Simulation summary

OFR2 run on Ni₇Mn (Fm3̄m), external pressure of 16 GPa finished: net spin moment = 1.0 μ_B/atom
MS-B86bl run on SnZrTe₁₀ (Amm2) finished: average DOS within approximately ±0.4 eV of the Fermi level = 0.373 states/eV per atom
HSE06+D3 run on Sn₂HfSSe₅ (P3m1), uniaxial [11̄00] strain of +1.5% finished: V/N = 26 A^3/atom
HSE run on SnPb₂O₄ (I4/mmm), cell parameters taken from Ba₂SnO₄ finished: calculated minimum vertical band gap = 3.176 eV
RS-DDH run on MgTe (P4₂/mnm), uniaxial [100] strain of -0.5% finished: photon energy at which the absorption coefficient reaches 10 μm⁻¹ = 4.350 eV, reflectivity at 589 nm = 15.26 %, index of refraction at 589 nm = 2.282, optical extinction coefficient at a wavelength of 589 nm = 0.000, index of refraction at 193 nm = 2.245, optical extinction coefficient at a wavelength of 193 nm = 2.152
r²SCAN run on Ru₄Cs₂As₃P (Amm2) finished: V/N = 24 A^3/atom
HSE run on ZnLiNaO₂ (P3m1), uniaxial [0001] strain of -3.6% finished: calculated band gap = 3.4 eV
r²SCAN run on ZnHgPb₂Se₄ (Pmmm) finished: average DOS within approximately ±0.2 eV of the Fermi level = 0.286 states/eV per atom
DFT-LDA run on PtTeO (P4/mmm) (remark: doubtful: it includes the strain energy of another functional's geometry) finished: enthalpy of formation = -0.1 eV atom⁻¹
r²SCAN run on MAX-phase GaV₂C, uniaxial [11̄00] strain of -1% finished: c-axis length = 12.83 Å, ρ = 6.507 g/cc, average nearest-neighbour interatomic distance = 2.173 Å, d_min(Ga–first shell) = 2.689 Å, maximum distance from Ga to its first-shell neighbors = 2.920 Å, mean lateral strain ε_lat = 0.223 % [observed: unstrained GaV2C (MAX phase, P63/mmc): a = 2.93, c = 12.84 Å; unstrained GaV2C (P63/mmc): density 6.39 g/cm³ (theoretical density from lattice parameters)]
DFT-LDA run on GaTi₃C (Pm3̄m), biaxially strained by +1.5% in the (001) plane finished: average DOS within approximately ±0.2 eV of the Fermi level = 0.670 states/eV per atom
r²SCAN run on SnZrCa₂O₆ (Pm) finished: enthalpy of formation = -3.0 eV atom⁻¹
HSE run on VBa₂O₃H (Immm), external pressure of 6 GPa finished: calculated band gap = 2.9 eV
HSE06+D3 run on SiF4 (I-43m) (remark: doubtful: two programs disagree under rVV10) finished: length of lattice vector a = 5.424 Å [observed: a = 5.41 Å (128 K)]
GGA-PBEsol run on ZnO (P3m1), ε = +2.4% along [112̄0], all other strain components zero finished: hole effective mass (harmonic mean over directions) = 0.376 m_e, median optical excitation energy = 5.412 eV, E_strain = 4.119 meV per atom, uniaxial stress (+ tensile, − compressive) = 4.884 GPa [observed: unstrained ZnO (wurtzite, P63mc): hole mass 0.59 m_e (single value)]
GFN1-xTB (tight binding) run on TiS2 (Pa-3) finished: bulk modulus B_0 = 96 GPa [observed: TiS2 (P-3m1): bulk modulus 45.9 GPa]